Simulation summary

Formula, Symmetry, Functional, Remark, Formation energy referenced to the R3̄ phases of Y₃SbO₆ and Y₃LaO₆ [meV/atom]
Y₆LaSbO₁₂, R3̄, TM, doubtful: it includes the strain energy of another functional's geometry, 8.863